First-principles data

orthorhombic AgCl5Zn2 (space group Cmcm) by r2SCAN+rVV10 -> mean electron mass 0.45 m_e
trigonal BaF6GaLi (space group P312) by r2SCAN -> mean electron mass 0.58 m_e